Simulation summary

With PBEsol, we obtain for Mg5STe4 [I-4m2] a minimum optical phonon frequency ω_min at the Γ point (imaginary modes negative) of 37.62 cm-1, an average electronic part of the relative permittivity of 5.466, a polarization-averaged long-wavelength refractive index of 2.338 and an optical anisotropy Δn (ne − no) of 0.017.